Simulation summary

NiSi/AlN(10-10) stack by r²SCAN with HSE06 band edges (remark: this method failed its lab check) => electron barrier 2.48 eV, hole barrier 3.13 eV